Simulation summary

Ba3 O9 Pb2 Sc1 (space group P-3m1, No. 164) by DFT-HSE06 => average DOS within approximately ±0.4 eV of the Fermi level 0.506 states/eV per atom
SrAuSbSe3 (space group P21/m) by DFT-PBEsol => average DOS within approximately ±0.4 eV of the Fermi level 0.098 states/eV per atom, VRH shear modulus G 20.51 GPa, VRH Young's modulus 53.78 GPa, VRH Poisson's ratio 0.311, longitudinal wave velocity of the polycrystalline aggregate 3.226 km/s, transverse wave speed cT in a polycrystalline solid 1.689 km/s
Co1 Mo1 Ru5 (space group P3m1, No. 156) by DFT-PBEsol => average DOS within approximately ±0.4 eV of the Fermi level 0.970 states/eV per atom, spin polarization near EF -1.70 %, VRH shear modulus G 170.2 GPa, VRH Young's modulus 432.6 GPa, elastic tensor component C11 544.3 GPa, elastic tensor component C12 212.4 GPa
Al1 La3 S7 Ti1 (space group P6₃, No. 173), substitutional Cl impurity at the S site (site 3 of 3), 1/14 substitution by DFT-r2SCAN => average DOS within approximately ±0.4 eV of the Fermi level 0.102 states/eV per atom, spin polarization near EF 42.08 %, cell spin magnetic moment 5 μ_B, maximum site-projected spin moment 1.516 μ_B
Nb4Mo3Ni (space group Pmmm) by DFT-PBEsol => average DOS within approximately ±0.4 eV of the Fermi level 0.842 states/eV per atom
YGa6 (space group P4/nbm), neutral Y-on-Ga antisite (5-fold site), 28-atom cell by DFT (LDA) => average DOS within approximately ±0.4 eV of the Fermi level 0.332 states/eV per atom
Mn4 N3 Zn1 (space group P6₃/mmc, No. 194), substitutional O impurity at the N site (site 1 of 2), with 16.7% oxygen by SCAN+rVV10 => average DOS within approximately ±0.4 eV of the Fermi level 0.492 states/eV per atom, spin polarization near EF 13.00 %, cell spin magnetic moment 29.32 μ_B, maximum site-projected spin moment 3.910 μ_B
C1 Ge5 Si2 (space group Cmm2, No. 35) by GFN1-xTB (tight binding) => average DOS within approximately ±0.4 eV of the Fermi level 0.250 states/eV per atom
Ir3Zn7 (space group P-1) by SCAN+rVV10 => average DOS within approximately ±0.4 eV of the Fermi level 0.295 states/eV per atom
Al9 Nb1 Ti2 (space group C2/m, No. 12) by rev-vdW-DF2 => average DOS within approximately ±0.4 eV of the Fermi level 0.359 states/eV per atom
A15 Nb₃Au by optB88-vdW => average DOS within approximately ±0.4 eV of the Fermi level 1.192 states/eV per atom
ZrPt6Ag (space group P4/mmm), Zn substituting for Pt (next to 4 Ag and 8 Pt), 8.33% Zn by BEEF-vdW => average DOS within approximately ±0.4 eV of the Fermi level 0.677 states/eV per atom
Au1 Ca2 Pt1 (space group Amm2, No. 38), substitutional Pd impurity at the Pt site, 1/6 substitution by DFT-r2SCAN => average DOS within approximately ±0.4 eV of the Fermi level 0.365 states/eV per atom
Ge1 Ni1 Pd1 (space group P4/nmm, No. 129) by MGGAC => average DOS within approximately ±0.4 eV of the Fermi level 0.210 states/eV per atom
Au1 Ba2 Zn3 (space group Fmmm, No. 69), substitutional Cu impurity at the Au site, 1/4 substitution by DFT-PBEsol => average DOS within approximately ±0.4 eV of the Fermi level 0.678 states/eV per atom
stannous sulfide (space group Amm2, No. 38), substitutional Al impurity at the Sn site (4-fold site), with 8.33% aluminum by rVV10 => average DOS within approximately ±0.4 eV of the Fermi level 0.192 states/eV per atom